Simulation summary

DFT (r2SCAN) predicts that TaVS6 (Pm) has a shear elastic modulus of 23 GPa and an elastic modulus of 58 GPa.
DFT (r2SCAN) predicts that FeNi3Al2 (P-3m1, no. 164) has a shear elastic modulus of 46.2 GPa and an elastic modulus of 128 GPa.